HSE06 on r2SCAN geometries gives an O atom (bonded to 2 In and 1 Ga; 3.61 Å from the defect) at an O vacancy (charge +2; the missing O was bonded to 2 In and 1 Zn; nearest metals In at 2.2 Å, Ga at 2.4 Å, Zn at 2.7 Å, Ga at 3.0 Å and In at 3.0 Å) in amorphous form of InGaZnO4 (remark: such values missed their lab check; a learned potential made the glass; the sign means little, as η is near 1) a ¹⁷O C_Q of 4.30 MHz.